First-principles data

hexagonal FeGa2Zr6 (space group P-62m), neutral Fe-on-Zr antisite (14-fold site), simulation box of 27 atoms | r2SCAN+rVV10 | mean density of states in a window of roughly ±0.4 eV centred on EF: 0.948 states/eV per atom | spin polarization near EF: -1.54 % | M_tot per cell: 3.13 μ_B | largest local magnetic moment (spin contribution): 2.932 μ_B